Calculated properties

A (010)-oriented surface of NaLaNi2O4 (No. 38) (7.3 Å thin film) was studied in PBE, where its work function equals 2.94 eV.
Within PBE, the (100) surface of TlGaSeTe (P4/mbm) (8.5 Å film) is found to have an electron affinity of 4.68 eV.
RuRh (No. 5) was studied in PBEsol, where its shortest distance between two atoms equals 2.632 Å.
Within LDA, a (010)-oriented surface of Ta2NbC3 (No. 71) (4.4 Å thin film) is found to have a work function of 3.69 eV.
CaPd2Si2 (No. 69) was studied in r²SCAN, where its density of states within about 0.4 eV of the Fermi level equals 0.477 states/eV per atom.
Within rSCAN, Rh2O3(II)-type alumina (remark: doubtful: it includes the strain energy of another functional's geometry) is found to have an energy of formation of -3.30 eV per atom. When Al2O3 (corundum, R-3c) is measured, the formation enthalpy is -1675.7 kJ/mol (single crystal, 298.15 K, combustion calorimetry).
Within r²SCAN, a (100)-oriented surface of FeB-type titanium monosilicide (6.5 Å thin film) is found to have a mean distance to the nearest neighbour of 2.436 Å, a distance between the film's outermost nuclei of 4.819 Å and a shortest distance between two atoms of 2.365 Å.
Within PBE, PbSnS2 (P21/m) (remark: doubtful: the cells may differ in a second way, such as a distortion that only some of them made, so their differences needn't come from the stated change) is found to have a computed smallest direct gap of 0.804 eV.
Bi2Sb2S3Te3 (No. 8) was studied in PET-OMat-S+D3(BJ) (machine-learned potential), where its energy of formation equals -0.27 eV per atom.
The (11-20) surface of Ti2Co3Al3 (R3m) (4.1 Å film) was studied in PBEsol, where its surface energy equals 1.67 J/m².
A (10-10)-oriented surface of MoAl5 (No. 182) (4.3 Å thin film) was studied in r2SCAN+rVV10, where its density of states within about 0.2 eV of the Fermi level equals 0.613 states/eV per atom.
Within PW91, a (010)-oriented surface of CoAg2Cu (No. 12) (4.0 Å thin film) is found to have a computed band gap of 0.00 eV.
A (010)-oriented surface of gallium tantalate (GaTaO4) (No. 26) (10.0 Å thin film) was studied in PBE, where its ionization potential equals 7.58 eV.
Within RPBE, CdMgZnO3 (No. 8) is found to have an energy of mixing from CdZn2O3 and CdMg2O3 in the Cm structure of -4.212 meV/atom.
Within PBE, LiAg2Cd (No. 225) is found to have a density of states within about 0.2 eV of the Fermi level of 0.299 states/eV per atom and a mean Fermi velocity of 11.87 10⁵ m/s.
Ge2N2O (Cmc21) was studied in PBE, where its computed band gap equals 2.57 eV.
Within PBEsol, a (101)-oriented surface of Zr2Ni (No. 140) (10.0 Å thin film) is found to have a surface energy of 1.98 J/m².
Within B3LYP, the neutral point defect V_S (next to 3 Ti) in TiSnS4 (No. 164) (24 atoms per supercell) is found to have a computed gap between filled and empty levels of 1.177 eV, a net spin moment of the cell of 2 μB and a largest spin moment on one atom of 0.600 μB.
The neutral point defect S_Se (next to 2 Sn and 1 Zr) in ZrSnS2Se2 (No. 6) (24 atoms per supercell) was studied in LDA (remark: doubtful), where its density of states within about 0.4 eV of the Fermi level equals 0.193 states/eV per atom.
Within WC, a (100)-oriented surface of Ti2SiGe (No. 12) (8.7 Å thin film) (remark: doubtful: it includes the strain energy of another functional's geometry) is found to have a surface energy of 1.23 J/m².
Within r²SCAN, a (11-20)-oriented surface of Hf2Zr2CN3 (No. 160) (4.8 Å thin film) is found to have a work function of 3.23 eV.
The (10-10) surface of TiS (P63/mmc) (5.6 Å film) was studied in PBE (remark: doubtful: it includes the strain energy of another functional's geometry), where its surface energy equals 0.97 J/m².
A two-dimensional structure of 3R-tungsten disulfide (1L nanosheet) was studied in PBEsol+D3(BJ)-ATM+SOC, where its electron affinity equals 3.85 eV.
Within PBEsol, a two-dimensional structure of CuZnAsBr (No. 160) (1L nanosheet) is found to have a density of states within about 0.2 eV of the Fermi level of 0.244 states/eV per atom.
Within r²SCAN, GaScSb2SeTe5 (No. 6) is found to have a mean electron mass of 0.42 electron masses.
Within PW91, Tl2AlInSe4 (No. 121) (remark: doubtful: it includes the strain energy of another functional's geometry) is found to have an energy of mixing from TlInSe2 and TlAlSe2 in the I4/mcm structure of 1.979 meV/atom.
Within revTPSS, a (11-20) thin film of CaMg2Bi2 (around 10 angstroms thick, outermost bismuth swapped out for arsenic) is found to have an electron affinity of 3.07 eV.
Within PBE+D3(BJ), tetradymite-type Sb2SeTe2 is found to have an energy of formation of -0.19 eV per atom.
A (0001)-oriented surface of beta-molybdenum disilicide (13.1 Å thin film) was studied in PW91, where its work function equals 4.20 eV. Experimentally, MoSi2 (I4/mmm) has a work function of 4.73 eV.
Within PBE, the point defect N_O (site 2 of 3) in TiGe3O8 (No. 65) (substituted fraction x = 1/16) (remark: doubtful) is found to have a computed widest gap near the Fermi level of 0.842 eV.
Within PET-OMat-S (machine-learned potential), the point defect Ti_Zr in B1 zirconium nitride (substituted fraction x = 1/16) is found to have a substitution energy of 0.44 eV.
Ta2O5 (Cmmm) was studied in PBE (remark: doubtful: it includes the strain energy of another functional's geometry), where its energy of formation equals -2.85 eV per atom. Measurements on Ta2O5 (phase not stated) find a formation enthalpy of -2020 kJ/mol, or -2.99 eV/atom.